Calculated properties

compound & symmetry & case & method & remark & result \\
\hline
clean c-TaN(100) with a distorted structure & - & Zn atom (bonded to 2 C, and to N and 2 Ta of the surface) of intact adsorbed ZnEt2, coverage 0.65 per nm² & r²SCAN on r²SCAN+rVV10 geometries & the thin slab distorts; the surface is metastable, as it has a lower form & Bader charge of Zn (ground state) 0.80 e; Bader charge of Zn (with the core hole, counting its charge) 1.16 e; adsorbate's gain of Bader electrons with the core hole (which overstates the charge transfer) 0.59 \\
bare Ni(111) & - & Zn atom (in C2H5Zn; bonded to C, and to 3 Ni of the surface) of the adsorbed product of the step ZnEt2 → ZnEt* + Et*, coverage 1.20 per nm² & r²SCAN on r²SCAN+rVV10 geometries & the product may have lower forms & Bader charge of Zn (ground state) 0.50 e; Bader charge of Zn (with the core hole, counting its charge) 0.81 e; adsorbate's gain of Bader electrons with the core hole (which overstates the charge transfer) 0.76 \\
Nb2N & No. 162 & Zn_{N}, the lowest of the inequivalent sites & r²SCAN & - & Bader charge of Zn -1.22 e; magnetic moment of Zn 0 μB; relaxation volume 14.9 Å³; shortest Zn-Nb distance 2.41 Å \\
zincblende ZnS & - & Cl_{S}–Va_{Zn} pair, charge -1, atom: Zn with 3 S at 2.30 to 2.32 Å and 1 Cl at 2.44 Å, 2.4 Å from the defect & r²SCAN & - & Bader charge of Zn (ground state) 0.98 e; change in the Bader charge of Zn (from the perfect crystal) 0.04 e \\
bare wurtzite ZnO(10-10) & - & surface Zn atom (bonded to 3 O, and to O of the adsorbate; level with the adsorbate-free surface's top heavy atom) beside intact adsorbed EtOH, coverage 0.75 per nm² & r²SCAN on r²SCAN+rVV10 geometries & - & Bader charge of Zn (ground state) 1.29 e; Bader charge of Zn (with the core hole, counting its charge) 1.88 e \\
dimerized (100) face of Si0.5Ge0.5, each dimer carrying OH on its silicon atom and H on its germanium atom, with the OH groups zigzagging from side to side along the row & - & Zn atom (in C2H5Zn; bonded to C, and to O of the surface) of the adsorbed product of the step O-H* + ZnEt2 → O-ZnEt* + C2H6, coverage 0.82 per nm² & r²SCAN on r²SCAN+rVV10 geometries & one random arrangement of the alloy; the product may have lower forms & Bader charge of Zn (ground state) 0.94 e; Bader charge of Zn (with the core hole, counting its charge) 1.47 e; adsorbate's gain of Bader electrons with the core hole (which overstates the charge transfer) 0.27 \\
Os & P63/mmc & Zn on Os's site & r²SCAN & - & Bader charge of Zn 0.49 e; magnetic moment of Zn 0 μB; relaxation volume 0.0 Å³; shortest Zn-Os distance 2.70 Å \\